## TiN on nitride planes Al·Al·Ga·Al·Ga·Al·Ga·Al·Ga·Al on GaN at −2% strain, Al in channel plane 6
PBE results
remark: planes in order from the GaN
two-dimensional carrier density n2D: 1.42 10¹²/cm²
mean energy barrier height: 1.34 eV
smallest buckling of any nitride plane: 0.61 Å
depth of the two-dimensional electron gas: 21.4 Å
intersubband energy separation ΔE: 0.331 eV

## NbN on nitride planes Al·Al·Al·Al·Ga·Al·Al·Ga·Al·Al on GaN at −2.4% strain, In in channel plane 2
PBE results
remark: planes in order from the GaN
two-dimensional carrier density n2D: 16.6 10¹²/cm²
smallest buckling of any nitride plane: 0.61 Å
depth of the two-dimensional electron gas: 3.81 Å
intersubband energy separation ΔE: 1.04 eV

## Hf on nitride planes Al·Al·Al·Al·Al·Al·Al·Al·Al·Al on GaN at −1% strain, In in channel plane 2
LDA results
remark: planes in order from the GaN
two-dimensional carrier density n2D: 42.5 10¹²/cm²
mean energy barrier height: 1.47 eV
smallest buckling of any nitride plane: 0.55 Å
depth of the two-dimensional electron gas: 3.36 Å
intersubband energy separation ΔE: 1.00 eV

## TiC on GaN with an interlayer of 13 aluminum nitride planes followed by one gallium nitride plane (strain +0.3%, indium in plane no. 4 of the channel)
PBE results
remark: planes in order from the GaN
two-dimensional carrier density n2D: 18.7 10¹²/cm²
mean energy barrier height: 2.23 eV
smallest buckling of any nitride plane: 0.57 Å
depth of the two-dimensional electron gas: 7.91 Å
intersubband energy separation ΔE: 0.971 eV